triclinic Cs2Mg3Zr2S8 in P-1, No. 2 by r2SCAN+rVV10 (remark: doubtful) -> CBM effective mass 2.79 m0
monoclinic Ag2AuGaF6 in C2/m, No. 12 by r2SCAN+SOC -> CBM effective mass 1.01 m0
triclinic ordered InTe0.5S2.5 in P1, No. 1 by DFT-PBEsol (remark: doubtful) -> CBM effective mass 0.89 m0
tetragonal YSi2TaO8 in I-4m2, No. 119 by DFT-PBEsol -> CBM effective mass 1.87 m0
monoclinic Sr2Ca2Zn2BiAs3 in Cm, No. 8 by HISS (remark: doubtful) -> CBM effective mass 0.30 m0
KCaIrH6 in F-43m by DFT-r2SCAN -> CBM effective mass 0.59 m0
monoclinic CsRb3Tl2In2Te4 in Pm, No. 6 by DFT (LDA) -> CBM effective mass 0.76 m0
orthorhombic BaCa3BiTe2Br in Immm, No. 71 by DFT-r2SCAN (remark: doubtful) -> CBM effective mass 0.39 m0
tetragonal CuAgB2S4 in I-4, No. 82 by TASK -> CBM effective mass 0.50 m0
cubic SrLu2Se4 in Fd-3m, No. 227 by DFT-r2SCAN -> CBM effective mass 0.49 m0
cubic MgHfIrTl in F-43m, No. 216 by rSCAN -> CBM effective mass 1.02 m0
tetragonal Al2GeSe in I-42d, No. 122 by DFT-PBEsol -> CBM effective mass 0.33 m0
cubic Ca6SnO8 in Fm-3m, No. 225 by DFT (LDA) -> CBM effective mass 0.43 m0
trigonal HfSnPtS6 in P312, No. 149 by rVV10 -> CBM effective mass 0.71 m0
monoclinic BaHfAs2O8 in C2/m, No. 12 by DFT-HSE06 -> CBM effective mass 0.47 m0
trigonal PdO2 in P-3m1, No. 164 by SCAN+rVV10 -> CBM effective mass 0.72 m0
tetragonal CuZn2AlTe4 in I-42m, No. 121 by EV93 -> CBM effective mass 0.14 m0
monoclinic Si3CO8 in C2, No. 5 by MS-PBEl -> CBM effective mass 0.59 m0
trigonal Pb4SSeTe2 in P3m1, No. 156 by DFT-PBEsol -> CBM effective mass 0.25 m0
orthorhombic LiSb3O4I2 in Amm2, No. 38 by PBEsol+D3 -> CBM effective mass 0.29 m0
monoclinic In5GaAs2Sb4 in C2, No. 5 by HISS -> CBM effective mass 0.04 m0
rhombohedral RbIn2BiI6 in R3, No. 146 by DFT-PBEsol -> CBM effective mass 0.99 m0
monoclinic HfTiSi4C6 in Cm, No. 8 by HISS -> CBM effective mass 0.36 m0
tetragonal ordered Mo0.5W0.5S3 in P4/n, No. 85 by DFT-PBEsol (remark: doubtful: it relaxed to a cell whose proportions differ from the given one's by over 8%) -> CBM effective mass 0.38 m0